{"compound": "Er-doped polar orthorhombic ZrO2 (Pca2₁) with Er on 6.25% of cation sites and charge-compensating vacancies on 1.56% of O sites", "system": "(001) film, +2% biaxial strain, Zr30Er2O63 SQS cell, homogeneous polarization switching via Pbcm with O crossing the cation planes", "method": "PBEsol", "remark": "the same calculation in r2SCAN+rVV10 missed its lab check; real films switch at far lower fields", "theoretical intrinsic coercivity from the steepest slope of the polarization-reversal path, forward [MV/cm]": 15.2, "intrinsic coercive field from the maximum slope of the switching path, backward [MV/cm]": 14.4}
{"compound": "α-Al2O3", "space_group": "R-3c", "system": "N on O's site next to interstitial Cu, charge -1, spin 1/2, about C1 symmetry, nucleus: O with 3 Al at 1.82 to 1.88 Å and 1 Cu at 2.01 Å, 2.53 Å from the atom with the most spin", "method": "r2SCAN on HSE06 geometries", "remark": "this charge is never the stable one; in a test radical the isotropic part was over 25% off the all-electron value", "isotropic ¹⁷O hyperfine constant A_iso [MHz]": -169, "electron–nuclear dipolar coupling constant T for ¹⁷O (A∥ = A_iso + 2T) [MHz]": -18.4}
{"compound": "alpha-germanium selenide", "space_group": "#62", "system": "beryllium-for-germanium substitution, under the most favourable growth conditions for the dopant, Δμ_Be = -1.44 eV and Δμ_Ge = 0 eV relative to the elemental phases", "method": "r2SCAN+rVV10 with HSE06 band edges", "remark": "the defect may not keep this charge in a larger cell; not checked against measurements", "E_form at the VBM (q = +2) [eV]": 1.83, "E_form at the VBM (q = +1) [eV]": 1.54}
{"compound": "Mo (molybdenum)", "space_group": "#229", "system": "decohesion at a (100) layer of manganese atoms substituting for molybdenum, 2.52 Mn atoms/nm² (1 per 4 primitive surface cells), charge-neutral supercell, cleaved between atomic layers 1.58 Å apart", "method": "r2SCAN+rVV10 on r2SCAN geometries", "remark": "not checked against measurements; r2SCAN probably overstates the clean faces' magnetism", "relaxed W_sep (total for the two surfaces) [J/m^2]": 6.95}